{"formula": "CaBe2As2", "sg": "P-3m1", "xc": "HSE06", "computed band gap [eV]": 1.26}
{"formula": "LaHoZn2", "sg": "Fm-3m", "xc": "r2SCAN", "remark": "4f levels left out", "computed band gap [eV]": 0.00}